DFT results

1. SnGaV4 (#123): DFT-PBEsol incompressibility 166 GPa
2. MgBaAsH (#129): DFT-PBEsol incompressibility 38 GPa